crystal & space group & functional & remark & highest zone-center phonon frequency [cm-1] \\
\hline
LaAu2 & P6/mmm & PET-OMat-S (machine-learned potential) & without LO-TO splitting & 125 \\